Simulation summary

Task: estimate the r²SCAN+U result for BiGeMnO5 [Pbam].
Answer: energy above the convex hull of competing phases 27 meV atom⁻¹

Task: estimate the r2SCAN meta-GGA result for BC14NSi16 [P-42m].
Answer: energy above the convex hull of competing phases 42 meV atom⁻¹

Task: estimate the r²SCAN+rVV10 result for CuHfTe3Tl [P21/m].
Answer: energy above the convex hull of competing phases -5 meV atom⁻¹

Q: What does r²SCAN+rVV10 give for CaSnTe2 [C2/c]?
A: The energy above the convex hull of competing phases is 32 meV atom⁻¹.

Q: What does r2SCAN meta-GGA give for AlNbO6Sn2 [R3] (remark: with spin-orbit coupling)?
A: The energy above the convex hull of competing phases is 52 meV atom⁻¹.

Task: estimate the HSE06+D3 result for Al3BiIn2Sb4 [R3m].
Answer: energy above the convex hull of competing phases 42 meV atom⁻¹

Task: estimate the r²SCAN+rVV10 result for BaCaS4SeSnSr2 [P1].
Answer: energy above the convex hull of competing phases 62 meV atom⁻¹

Q: What does r²SCAN+rVV10 give for germanium disulphide (GeS2) [Pmc21]?
A: The energy above the convex hull of competing phases is 30 meV atom⁻¹.